First-principles data

A substitutional silicon impurity at the aluminum site (Si$_\text{Al}$) in orthorhombic aluminium antimonide (AlSb) in Cmc2$_{1}$ (+1.2% biaxial strain in the (11-20) plane, 1/16 doping) was studied in PBE, where its length of lattice vector a equals 4.358 Å, its b equals 7.702 Å, its c equals 7.320 Å, its average of the 4 shortest interatomic distances from the doping site equals 2.710 Å and its lattice volume change on a per-atom basis equals -0.122 %.

A (001)-oriented slab of caesium iodide (CsI) (thickness of about 8 Å, with substitution of the outermost Cs by Tl) was studied in r2SCAN, where its ionization potential (IP) equals 6.03 eV.